Computed values

Task: estimate the UppASD on a fit to orders in HSE06 result for orthorhombic Mn2SrAs2 [Pnma].
Answer: Néel temperature that the spin dynamics takes 337 K, frequency of the highest magnons at 300 K 16.5 THz and width of the highest magnons' line at 300 K 3.4 THz

Q: What does r²SCAN+rVV10 give for the (0 1 0) surface of triclinic C19N [P-1] (differently terminated) (remark: may be polar)?
A: The surface energy is 3.4 J/m2.

Task: estimate the r²SCAN+U result for monoclinic InMnYO5 [Cm].
Answer: formation energy -2.5 eV/atom

Q: What does DFT-r2SCAN give for orthorhombic ZrK2Rb2Po4 [Pmmn]?
A: The volume is 48 Å³/atom.

Task: estimate the DFT-r2SCAN result for orthorhombic MoNiO3 [Cmcm].
Answer: net magnetic moment 0.0 μB/atom

Q: What does DFT-HSE06 give for tetragonal Ga2LiAsS2 [I-4m2]?
A: The calculated band gap is 2.0 eV.

Q: What does DFT-r2SCAN give for cubic VCuO3 [Im-3]?
A: The net magnetic moment is 0.0 μB/atom.

Q: What does DFT-r2SCAN give for Li2FeCuAs2 [R3m]?
A: The density is 4.90 g/cm³, the energy above competing phases is 115 meV/atom, the cohesive energy is 3.26 eV/atom and the states at Fermi level is 0.15 per eV per atom.

Q: What does r²SCAN+rVV10 give for Sr3PbSe4 [I4/mmm]?
A: The net magnetic moment is 0.0 μB/atom.

Q: What does r²SCAN+rVV10 give for monoclinic ZrRhTe4 [C2/m]?
A: The volume is 27 Å³/atom.

Task: estimate the DFT-r2SCAN result for triclinic Bi2Ra6O11 [P1].
Answer: volume 21 Å³/atom

Q: What does r²SCAN+rVV10 give for B1 LaAs?
A: The bulk modulus is 72 GPa.
In the lab, LaAs (Fm-3m) shows a bulk modulus of 92 GPa.

Q: What does r²SCAN+rVV10 give for orthorhombic Hg2Cu2SiSe5 [C222_1]?
A: The density is 6.76 g/cm³, the energy above competing phases is 14 meV/atom, the cohesive energy is 3.12 eV/atom and the states at Fermi level is 0.00 per eV per atom.

Task: estimate the r²SCAN+U result for LiCoBr2Cl [P-1].
Answer: volume 22 Å³/atom

Q: What does DFT-r2SCAN give for WNi4 [I4/m]?
A: The bulk modulus is 263 GPa.

Q: What does r²SCAN+rVV10 give for trigonal In2BiYO6 [P3]?
A: The density is 7.20 g/cm³, the energy above competing phases is 41 meV/atom and the cohesive energy is 5.17 eV/atom.